Computed values

We ran HSE06 hybrid DFT on In<sub>6</sub>WO<sub>12</sub> [R-3, #148] and found that its computed bandgap energy is 3.76 eV.

We ran HSE06 hybrid DFT on BaAg<sub>2</sub>SiS<sub>4</sub> [I-42m, #121] and found that its computed bandgap energy is 2.01 eV. In experiments on it, the band gap is 2.2 eV (tetragonal).

When NaSn<sub>3</sub>SbTe<sub>5</sub> [R3m, #160] is calculated with HSE06 hybrid DFT, the computed bandgap energy is 0.36 eV.

When Sc<sub>4</sub>GeTe<sub>4</sub> [C2/m, #12] is calculated with r2SCAN+U, the computed bandgap energy is 0.00 eV.

We ran HSE06 hybrid DFT on BaSiP<sub>2</sub> [C2/c, #15] and found that its computed bandgap energy is 1.43 eV.

When Cu<sub>2</sub>SiO<sub>3</sub> [Cmc2<sub>1</sub>, #36] is calculated with HSE06 hybrid DFT, the computed bandgap energy is 2.92 eV.

We ran HSE06 hybrid DFT on Rb<sub>2</sub>HgSnSe<sub>4</sub> [I-42m, #121] and found that its computed bandgap energy is 2.44 eV.

We ran r2SCAN meta-GGA on Ag<sub>3</sub>CuS<sub>2</sub> [I4<sub>1</sub>/a, #88] and found that its computed bandgap energy is 1.35 eV. In the lab, Ag3CuS2 (jalpaite, I41/amd) shows a band gap of 1.05 eV (298 K, direct).